DFT results

At the LDA + Landauer transport level, Ni at the Σ3 (111)[1-10] symmetric tilt grain boundary (coherent twin) in fcc Rh (substituting for Rh, 3.2 solute atoms per nm²) (remark: the same calculation in r2SCAN missed its lab check on pure metals' clean boundaries; what a magnetic solute adds depends strongly on the functional; the functionals differ on the solute's moment; may not be converged; its magnetic state is unsure) shows a spin-up RA product of 0.294 fΩ m² and a specific resistance, ↓ spin channel only of 0.294 fΩ m².